DFT results

| Crystal | Symmetry | System | Method | Lowest optical phonon frequency at Γ (imaginary shown as negative) [cm⁻¹] |
|---|---|---|---|---|
| ordered InSe2.5S0.5 | P1 | +2% uniaxial strain along [001], other dimensions held | r2SCAN+D3(BJ) | 35.36 |